Computed values

At the GAM level, a sheet of Ge3S2I2 (C2/m) (1 layer) shows an ionization energy of 5.21 eV.
According to HSE12s, Rb2AgRhCl6(110) surface (Fm-3m) (14.0 Å film) has an ionization energy of 7.45 eV.
At the r2SCAN meta-GGA level, Eu2PI(11-20) surface (R-3m) (4.3 Å film) shows an ionization energy of 2.55 eV.
According to DFT (PBEsol), BaCaZnAs2(010) surface (Cmc21) (8.5 Å film) has an ionization energy of 2.16 eV.
At the r2SCAN meta-GGA level, Gd2ZrO5(001) surface (Cmcm) (5.4 Å film) shows an ionization energy of 4.05 eV.
At the rev-vdW-DF2 level, MgZn2S2Se(100) surface (Imm2) (7.8 Å film) shows an ionization energy of 6.13 eV.
According to HSE06 hybrid DFT, barium metasilicate(001) surface (P212121) (6.2 Å film) has an ionization energy of 5.97 eV.
According to HISS+SOC, Pb4SnS5(100) surface (I4/m) (4.6 Å film) has an ionization energy of 4.89 eV.
At the r2SCAN+rVV10 level, a sheet of CoTeI (C2/m) (3 layers) shows an ionization energy of 5.01 eV.
At the TM level, ordered K0.5Li0.5CuCl2(100) surface (I222) (12.7 Å film) shows an ionization energy of 5.36 eV.
According to r2SCAN meta-GGA, K4ThO4(010) surface (C2/m) (3.7 Å film) has an ionization energy of 2.52 eV.
At the HSE06 hybrid DFT level, nickel metasilicate(001) surface (C2/c) (7.3 Å film) (remark: doubtful: the cells may differ in a second way, such as a distortion that only some of them made, so their differences needn't come from the stated change) shows an ionization energy of 7.33 eV.
According to vdW-DF3-opt2, the (110) surface of GaNbO4 (I41md) (4.6 Å film) has an ionization energy of 8.15 eV.
At the HISS+SOC level, Se substituting for Te in a sheet of GeTe (25% Se) (remark: doubtful: differences from other cells or methods may come from unequal k-meshes, smearings or other settings) shows an ionization energy of 5.90 eV.
At the WC level, ordered LaAs0.5Sb0.5(11-20) surface (P63/mmc) (6.6 Å film) shows an ionization energy of 3.18 eV.
According to r2SCAN meta-GGA, ordered AlP0.5As0.5(110) surface (I-42d) (5.9 Å film) has an ionization energy of 5.66 eV.
At the DFT-LDA level, YInSnBr6(11-20) surface (P312) (7.4 Å film) shows an ionization energy of 6.16 eV.
At the optB88-vdW level, the (010) surface of InGa4NAs4 (Cm) (3.9 Å film) shows an ionization energy of 5.48 eV.
According to LAK, barium hexafluorostannate(001) surface (Fm-3m) (13.6 Å film) has an ionization energy of 9.21 eV.
According to HSE06 hybrid DFT, Ga2AlP3(010) surface (Cc) (11.6 Å film) has an ionization energy of 5.92 eV.
According to r2SCAN+D3(BJ), TiVO4(110) surface (C2221) (4.6 Å film) has an ionization energy of 5.99 eV.
According to rSCAN, ordered MgS0.8Se0.2(100) surface (I4/mmm) (7.4 Å film) has an ionization energy of 4.93 eV.
According to HSE12s, dicopper oxide(100) surface (Cmcm) (11.0 Å film) has an ionization energy of 6.30 eV. Experiment gives Cu2O (Pn-3m) an ionisation energy of 5.15 eV (photoemission threshold).
At the HSE06+D3 level, a sheet of WMoSSe3 (P21/m) (1 layer) (remark: doubtful) shows an ionization energy of 5.90 eV.